Simulation summary

crystal; case; method; remark; result
free-standing (010) slab of polar orthorhombic (Pca21) ZrO2 with 12 cation layers; polar axis c, bare; r2SCAN+rVV10; not checked against measurements; "mean bond length of O bound to 2 cations (at the surface) 1.99 Å; mean Bader charge of O bound to 2 cations (at the surface) -1.23 e; mean bond length of O bound to 4 cations (at the surface) 2.23 Å; mean Bader charge of O bound to 4 cations (at the surface) -1.38 e"
free-standing (101) slab of polar orthorhombic (Pca21) Hf0.5Zr0.5O2 with 8 cation layers; polar axis c, Hf and Zr in alternate planes, with 3 H2O taken up on each face and 1 × (H⁺ taken off on the positive face and H⁺ added on the negative face) per 37 Å² cell; r2SCAN+rVV10; not checked against measurements; "mean bond length of O bound to 2 cations (at the polarization's positive face) 2.01 Å; mean Bader charge of O bound to 2 cations (at the polarization's positive face) -1.28 e; mean bond length of O bound to 3 cations (at the polarization's positive face) 2.11 Å; mean Bader charge of O bound to 3 cations (at the polarization's positive face) -1.32 e; mean bond length of OH bound to 1 cation (at the polarization's positive face) 2.11 Å; mean Bader charge of OH bound to 1 cation (at the polarization's positive face) -0.70 e"
freestanding (001)-oriented monoclinic HfO2 (P21/c) thin film with a thickness of 3 cation layers; bare; r2SCAN+rVV10; "not checked against measurements; it may have no barrier to the lower form; only metastable"; "mean bond length of O bound to 2 cations (at the face with the lower vacuum level) 1.98 Å; mean Bader charge of O bound to 2 cations (at the face with the lower vacuum level) -1.23 e; mean bond length of O bound to 3 cations (at the face with the lower vacuum level) 2.13 Å; mean Bader charge of O bound to 3 cations (at the face with the lower vacuum level) -1.34 e; mean bond length of O bound to 4 cations (at the face with the lower vacuum level) 2.22 Å; mean Bader charge of O bound to 4 cations (at the face with the lower vacuum level) -1.36 e"